Computed values

Within PBEsol, ZrNi2Al (space group P63/mmc) is found to have a calculated band gap Eg of 0.00 eV. In experiments on ZrNi2Al (Heusler, Fm-3m), the band gap is 0 eV (a metal, no gap).

LiNbOsPb (space group #216) was studied in r2SCAN, where its calculated band gap Eg equals 0.61 eV.

RuAg4 (space group #166) was studied in PBEsol+DMFT, where its calculated band gap Eg equals 0.00 eV.

Within r2SCAN+rVV10, In2AlBAs4 (space group #38) (+1.5% biaxial strain in the (001) plane) is found to have a calculated band gap Eg of 0.00 eV.

PtCd3 (space group #123) was studied in HSE12s, where its calculated band gap Eg equals 0.00 eV.

Within HSE06, RhPtZnSn (space group Pmmm) is found to have a calculated band gap Eg of 0.00 eV.

strontium gallium tantalate (space group #12) was studied in HSE06, where its calculated band gap Eg equals 5.68 eV.

Cs2Mg2SbBi (space group #99) was studied in PBEsol, where its calculated band gap Eg equals 0.69 eV.